Simulation summary

According to EV93, substitutional manganese on the lithium site in LiNbO2 (space group P6_3/mmc) (substitution level 1/8) has a calculated widest gap near the Fermi level of 1.544 eV and a calculated gap between filled and empty levels of 0.000 eV.